Calculations on gaseous SiH(OCH3)3 with ωB97X-D3(BJ) yield a dipole moment μ of 1.43 D. With PBEsol ΔSCF on r2SCAN+rVV10 geometries, we obtain for a surface Zn atom (bonded to 4 O; 2.5 Å below the adsorbate-free surface's top heavy atom) beside the adsorbed product of the step O-H* + AlMe3 → O-AlMe2* + CH4 on amorphous InGaZnO4 with 6.9 OH per nm² (coverage 0.86 per nm²) (remark: its lab check passed, but had no case like this; one small patch, and a learned potential made the glass; the surface is metastable, as it has a lower form; its calibration, in a metal, may not carry over; the product may have lower forms) a Zn 2p3/2 binding energy (referenced to the vacuum level of the adsorbate-free surface, calibrated to one measured line) of 1025.94 eV. With r2SCAN meta-GGA, we obtain for a Zn atom (bonded to 4 O; 3.81 Å from the defect) at interstitial H (charge -1; as H on metal; nearest metals Zn at 1.6 Å, In at 2.1 Å, Ga at 2.7 Å, Zn at 2.8 Å and In at 3.2 Å) in amorphous In-Ga-Zn oxide (In:Ga:Zn = 2:1:1) (remark: such values missed their lab check; a learned potential made the glass; usually not the lowest form at this charge) a ⁶⁷Zn NQCC (C_Q) of -38.2 MHz and an EFG asymmetry parameter η of 0.13. Calculations on a Zr substitutional on C (Zr_C) in zinc-blende SiC (neutral, off-site Zr, vacancy–interstitial-like, defect concentration 1×10²⁰ cm⁻³) with HSE06 (partly with r2SCAN force constants) + T-matrix and Boltzmann transport (remark: the same calculation in r2SCAN missed its lab check; from a small supercell, whose images affect the defect strongly) yield an average rate of phonon scattering by defects at 2 THz of 2.3 ns⁻¹, an average rate of phonon scattering by defects at 3 THz of 160 ns⁻¹, an average rate of phonon scattering by defects at 4 THz of 150 ns⁻¹, an average rate of phonon scattering by defects at 6 THz of 120 ns⁻¹, an average rate of phonon scattering by defects at 8 THz of 240 ns⁻¹ and an average rate of phonon scattering by defects at 12 THz of 180 ns⁻¹. With HSE06-D3(BJ)//r2SCAN+rVV10, we obtain for MoO2Cl2 adsorbed on a full inhibitor layer of 1,2,4-triazole (bound by triazole + OH* → C2H2N3* + H2O; 2.7 per nm²), less one molecule per cell, on amorphous Al2O3 with 7.2 OH per nm² (1.11 nm² cell) (remark: not checked against measurements; one patch of a glass that a learned potential made; the slab has a lower form) a molecular adsorption energy (negative if bound) of -1.55 eV. With RPBE + Boltzmann transport with electron-phonon scattering, we obtain for LaSn (Cmcm) (with b the longest axis and c the shortest) (remark: the same calculation in r2SCAN missed its lab check) an electrical resistivity due to phonon scattering at 295 K, current along a of 182 micro-ohm cm, a ρb(295 K), phonon-limited of 78.7 micro-ohm cm, an electron-phonon resistivity at 295 K along [001] of 32.8 micro-ohm cm, an electron-phonon resistivity ρe-ph at 295 K (inverse of the orientationally averaged conductivity) of 61.6 micro-ohm cm and a phonon-limited electron mean free path at 295 K, calculated as ρλ divided by the phonon-limited resistivity of 4.11 nm. Calculations on the reaction Zr(CH3)2* + F* + Al(CH3)3(g) → Zr(CH3)3* + AlF(CH3)2(g) at a top Zr atom (originally bonded to 6 F) on glassy ZrF4 (simulation cell with a 1.39 nm² cross-section parallel to the surface) with HSE06-D3(BJ)//r2SCAN+rVV10 (remark: not checked against measurements; one site of one small amorphous model) yield a reaction energy of ligand uptake of 0.79 eV. Calculations on a surface Ru atom (bonded to 9 Ru, and to O of the adsorbate; 0.1 Å above the adsorbate-free surface's top heavy atom; one of 3 alike) beside the adsorbed product of the step OMe* → O* + CH3* (earlier: OMe is adsorbed alone) on pristine ruthenium (0001) substrate (adsorbed at an areal density of 0.99/nm²) with r2SCAN+rVV10 (remark: the product may have lower forms) yield a Ru-Ru bond length (min) of 2.58 Å, a longest Ru–Ru bond of 2.86 Å and a r(Ru_surf–O_ads) of 1.99 Å.